{"formula": "CaZn₂As₂", "sg": "P4/nmm", "xc": "r²SCAN", "optical reflectivity at a wavelength of 589 nm [%]": 42.29, "real refractive index (589 nm)": 3.367, "193 nm extinction coefficient": 1.902}
{"formula": "LaScAl₂O₆", "sg": "P3̄m1", "case": "+1% uniaxial strain parallel to [112̄0]", "xc": "HSE", "optical reflectivity at a wavelength of 589 nm [%]": 9.988, "real refractive index (589 nm)": 1.924, "589 nm extinction coefficient": 0.000, "real refractive index (193 nm)": 2.512, "193 nm extinction coefficient": 0.437}
{"formula": "PbGe2Si5", "sg": "Pmm2", "case": "at 8 GPa", "xc": "LDA", "optical reflectivity at a wavelength of 589 nm [%]": 45.89, "real refractive index (193 nm)": 0.796, "193 nm extinction coefficient": 2.671}
{"formula": "YFeGa", "sg": "P4/nmm", "case": "-2% equibiaxial strain in (110)", "xc": "r²SCAN", "optical reflectivity at a wavelength of 589 nm [%]": 50.44, "real refractive index (589 nm)": 2.724, "589 nm extinction coefficient": 2.849, "real refractive index (193 nm)": 1.613, "193 nm extinction coefficient": 1.964}